DFT results

EuCl₂F (C2/c, no. 15) was studied in r²SCAN, where its dNN(Eu–F) equals 2.22 Å and its dNN(Eu–Cl) equals 2.84 Å.

NaNdGa₄S₈ (Fddd, no. 70) was studied in r²SCAN, where its dNN(Ga–S) equals 2.25 Å, its dNN(Nd–S) equals 2.98 Å and its dNN(Na–S) equals 3.05 Å.

ScIrIn₅ (P4/mmm, no. 123) was studied in r²SCAN, where its dNN(Ir–In) equals 2.74 Å, its nearest-neighbour In–In distance equals 3.00 Å and its dNN(Sc–In) equals 3.14 Å.

Ba₄PdSi₃ (Pmm2, no. 25) was studied in r²SCAN, where its dNN(Pd–Si) equals 2.41 Å, its nearest-neighbour Si–Si distance equals 2.55 Å, its dNN(Ba–Si) equals 3.34 Å and its dNN(Ba–Pd) equals 3.36 Å.

Within r²SCAN, Ca₃In₄Ge₂ (P6̄2m, no. 189) is found to have a dNN(In–Ge) of 2.84 Å, a nearest-neighbour In–In distance of 3.02 Å and a dNN(Ca–In) of 3.18 Å.

Within r²SCAN, Sc₂PuS₄ (Cmcm, no. 63) is found to have a dNN(Sc–S) of 2.53 Å and a dNN(Pu–S) of 2.81 Å.

Sr₂AgGa₇ (P4̄m2, no. 115) was studied in r²SCAN, where its nearest-neighbour Ga–Ga distance equals 2.54 Å, its dNN(Ag–Ga) equals 2.64 Å and its dNN(Sr–Ga) equals 3.36 Å.

Within r2SCAN+rVV10, Ti3NbS8 (R-3m) is found to have a dNN(Ti–S) of 2.42 Å and a dNN(Nb–S) of 2.46 Å.

Rb₂AgCu₂F₇ (I4/mmm, no. 139) was studied in r2SCAN+U, where its dNN(Cu–F) equals 1.88 Å, its dNN(Ag–F) equals 2.75 Å and its dNN(Rb–F) equals 2.83 Å.

Ru6AlSi5 (Immm) was studied in r²SCAN, where its dNN(Ru–Si) equals 2.50 Å and its dNN(Ru–Al) equals 2.55 Å.

Within r2SCAN+rVV10, K₂Np₂VS₆ (C2/m, no. 12) is found to have a dNN(V–S) of 2.55 Å, a dNN(Np–S) of 2.70 Å and a dNN(K–S) of 3.15 Å.

Within r²SCAN, Hf₂Pt₂AlSb (I4̄2d, no. 122) is found to have a dNN(Hf–Pt) of 2.64 Å, a dNN(Pt–Al) of 2.68 Å and a dNN(Pt–Sb) of 2.75 Å.